Calculated properties

Q: What does GGA-PBEsol give for wurtzite InN (P63mc) (+1% biaxial strain in the (11-20) plane, other dimensions held)?
A: The mean distance to the nearest neighbour is 2.171 Å, the shortest distance from N to its first shell of neighbours is 2.171 Å and the longest distance from N to its first shell of neighbours is 2.181 Å.

Q: What does LDA (VWN) give for TaRuRhCo (Pmmm)?
A: The density of states within about 0.2 eV of the Fermi level is 0.920 states/eV per atom and the mean Fermi velocity is 3.854 10⁵ m/s.

Q: What does revPBE give for a two-dimensional (2D) nanosheet of BiI6Sb (uniaxial strain of +2% parallel to the shortest primitive vector)?
A: The ionization potential is 6.37 eV.

Task: estimate the PBE+U result for monoclinic CaF10V2 (#5).
Answer: formation energy -3.33 eV/atom

Task: estimate the GGA-PBEsol result for Y3Sc3FeSb2 (Amm2) (+1% uniaxial strain along [010]).
Answer: density of states within about 0.2 eV of the Fermi level 1.043 states/eV per atom, energy relative to the unstrained cell 0.597 meV/atom and uniaxial stress, positive in tension 0.803 GPa

Measurements on FeNi (tetrataenite, P4/mmm) at ambient pressure find a = 2.533, c = 3.582 Å (X-ray diffraction) and a density of 8.28 g/cm³.
Q: What does GGA-PBEsol give for tetrataenite (FeNi) (at 10 GPa)?
A: The lattice constant a is 2.434 Å, the lattice constant c is 3.483 Å, the density is 9.216 g/cm³, the mean distance to the nearest neighbour is 2.434 Å and the mean distance from the Ni site to its 12 nearest neighbours is 2.444 Å.

Task: estimate the WC result for tetragonal C2Ca3Hf3Pb2 (#115).
Answer: density of states within about 0.2 eV of the Fermi level 0.551 states/eV per atom

Task: estimate the PW91 result for rhombohedral Co3Cu3Sn2 (#166).
Answer: formation energy 0.19 eV/atom